Calculated properties

Q: What does PBEsol ΔSCF on r2SCAN+rVV10 geometries give for an O atom (bonded to C, and to Ti of the surface; O-C 1.17 Å, O-surface Ti 2.46 Å; one of 3 alike) of intact adsorbed Mo(CO)6 on clean TiN(100) (θ = 0.86 nm⁻²) (remark: not checked against measurements)?
A: The shift in oxygen 1s binding energy, referred to the vacuum level by adding the adsorbate-free surface's work function, from that of oxygen bonded to carbon in molybdenum hexacarbonyl vapor is -3.54 eV.

Q: What does r2SCAN ΔSCF on r2SCAN+rVV10 geometries give for an O atom (bonded to N, and to Al of the surface) of intact adsorbed NO on bare NiAl(110) (coverage 1.08 per nm²) (remark: not checked against measurements)?
A: The work-function-corrected O 1s binding energy shift vs. O with 2 bonded H neighbours in H2O vapour (Φ of the adsorbate-free surface added) is -4.47 eV, the oxygen 1s chemical shift (initial-state part, relative to oxygen bonded to 2 H in H2O vapour, after adding the work function of the surface without adsorbates) is 1.36 eV and the screening contribution to the O 1s binding energy shift with respect to O bound to 2 H in gaseous H2O, with the work function of the adsorbate-free surface added is -5.83 eV.

Task: estimate the PBEsol ΔSCF on r2SCAN geometries result for P on Zn's site in wurtzite ZnO in P63mc (charge +3, atom: O with 1 P at 1.57 Å and 1 Zn at 2.25 Å, 1.6 Å from the defect) (remark: such values missed their lab check).
Answer: O 1s core-level shift (CLS) referenced to the ideal bulk crystal 2.90 eV

Q: What does r2SCAN ΔSCF on r2SCAN+rVV10 geometries give for an O atom (bonded to C, and to Si of the surface) of intact adsorbed EtCOOH on dehydrated amorphous SiO2 with strained, exposed Si sites and 1.4 free OH/nm² (θ = 0.69 nm⁻²) (remark: not checked against measurements; one small patch, and a learned potential made the glass; the surface is metastable, as it has a lower form; at best metastable, as a reacted form is lower)?
A: The core-level O 1s binding-energy shift (relative to O bonded to C in gaseous EtCOOH) is 1.67 eV, the initial-state part of the O 1s shift (relative to O bonded to C in gaseous EtCOOH) is 2.63 eV and the final-state (screening) part of the O 1s shift (relative to O bonded to C in gaseous EtCOOH) is -0.96 eV.